With at 0 K, r²SCAN, we obtain for Pb(OH)Br in R3m a largest clamped Pockels coefficient r of 20.29 pm/V, a largest clamped n³r of 219.8 pm/V and a largest clamped n³r over the permittivity along the field of 14.15 pm/V.
With at 0 K, r²SCAN, we obtain for tetragonal beryllium indium gallium selenide (BeInGaSe4) in I-4 a largest clamped Pockels coefficient r of 3.34 pm/V, a clamped n³r over the permittivity along the field in the best direction of 5.79 pm/V and a largest clamped n³r of 57.2 pm/V.
With at 0 K, r²SCAN, we obtain for cubic zinc telluride (ZnTe) in F-43m a largest clamped Pockels coefficient r of 4.48 pm/V, a largest clamped n³r of 98.6 pm/V and a clamped n³r over the permittivity along the field in the best direction of 9.36 pm/V.
Calculations on Ga2Te3 in Cc with at 0 K, r²SCAN yield a largest clamped Pockels coefficient r of 14.62 pm/V, a largest clamped n³r of 474.8 pm/V and a clamped n³r over the permittivity along the field in the best direction of 32.25 pm/V.
With at 0 K, r²SCAN, we obtain for trigonal sodium bismuth fluoride (NaBiF4) in P3 a largest clamped Pockels coefficient r of 3.38 pm/V, a clamped n³r in the best direction of 17.1 pm/V and a largest clamped n³r over the permittivity along the field of 0.55 pm/V.
Calculations on tetragonal BaBiO2I in I4mm with at 0 K, r²SCAN+rVV10 yield a largest clamped Pockels coefficient r of 9.11 pm/V, a largest clamped n³r of 102.5 pm/V and a clamped n³r over the permittivity along the field in the best direction of 5.80 pm/V.
With at 0 K, r²SCAN+rVV10, we obtain for monoclinic lithium calcium bismuth selenide (LiCaBiSe3) in Cm a largest clamped Pockels coefficient r of 296.42 pm/V, a largest clamped n³r of 18244.8 pm/V and a clamped n³r over the permittivity along the field in the best direction of 117.27 pm/V.
With at 0 K, r²SCAN+rVV10, we obtain for orthorhombic PbGe2S4 in Ama2 a largest clamped Pockels coefficient r of 9.83 pm/V, a clamped n³r in the best direction of 222.0 pm/V and a largest clamped n³r over the permittivity along the field of 8.50 pm/V.